Simulation summary

When a free-standing 1.12 nm thick (111) film of OsAl (Pm-3m) (13 atomic layers, both faces Al-terminated) is calculated with DFT-r2SCAN, the relaxed d_1,2 (top layer = 1) is 0.793 Å, the relaxed d_2,3 (top layer = 1) is 0.824 Å and the relaxed d_3,4 (top layer = 1) is 0.930 Å.